At the r2SCAN level, the tantalum interstitial in zinc blende gallium arsenide (net spin moment: 3 μB for charge +2, 2 μB for charge +1) (remark: from an extrapolated curve; such barriers missed their lab check, and real ones can be far lower) shows a classical electron capture barrier at charge +2 from the configuration coordinate diagram of 0.03 eV.
At the r2SCAN level, a Zn atom (bonded to 4 O; 3.85 Å from the defect) at interstitial H (charge -1; as H on metal; nearest metals Ga at 1.5 Å, Ga at 2.6 Å, Ga at 2.8 Å, Ga at 3.4 Å and Zn at 3.4 Å) in a-In–Ga–Zn–O with cation ratio In:Ga:Zn = 1:2:1 (remark: such values missed their lab check; a learned potential made the glass; usually not the lowest form at this charge; includes a lasting rearrangement of the glass) shows a ⁶⁷Zn quadrupole coupling constant (C_Q) of 35.1 MHz and a quadrupolar asymmetry of 0.14.
According to PBE0-D3(BJ)/SMD//B3LYP-D4, the reaction of H3O⁺(aq) with the GaAs model cluster Ga(OH)2(H2O)-AsH2 that hydrolyzes the Ga–As bond (hydrolysis, 1 extra explicit water, 1 M etchant) (remark: this method missed its lab check; includes the metal's uptake of water; the metal may hold too few waters; with so few waters the separated reactants lie too high, so the etchant seems too reactive) has a relative Gibbs energy of the post-reaction complex (25 °C, separated reactants as zero) of 4.3 kJ/mol.
At the PBEsol ΔSCF on r2SCAN geometries level, a pair made of a substitutional sulfur dopant and a substitutional magnesium dopant in cubic diamond (carbon) (charge -2, atom: S with 4 C at 1.75 to 1.94 Å and 1 Mg at 2.18 Å, part of the defect) (remark: such values missed their lab check, which had only other elements; one k-point can split like atoms by about 0.3 eV) shows a S 2p core-level binding energy shift relative to substitutional S on the C site in charge state +2 of -7.22 eV.